Simulation summary

With r²SCAN, we obtain for Sc$_6$As$_2$S (010) (No. 12) (thickness t = 7.4 Å) a N(E) within ~0.2 eV of E$_F$ of 1.058 states/eV per atom. With r²SCAN+rVV10, we obtain for Au$_2$MnMg (110) (No. 225) (thickness t = 4.5 Å) a N(E) within ~0.2 eV of E$_F$ of 0.492 states/eV per atom and a near-E$_F$ spin polarization of -23.79 %. With r²SCAN+D3(BJ)-ATM+SOC, we obtain for GaBaSbF (100) (No. 129) (thickness t = 7.2 Å) (remark: doubtful) a N(E) within ~0.2 eV of E$_F$ of 0.221 states/eV per atom. With PBEsol, we obtain for Pt$_3$FeV$_2$ (No. 65) (remark: not the ground state) a N(E) within ~0.2 eV of E$_F$ of 1.121 states/eV per atom, a near-E$_F$ spin polarization of 14.72 %, a VRH shear modulus G of 139.4 GPa, a VRH Young's modulus of 350.6 GPa, a highest spin magnetic moment among all atomic sites of 2.165 μ_B and a polycrystalline Poisson's ratio ν (Hill average) of 0.257.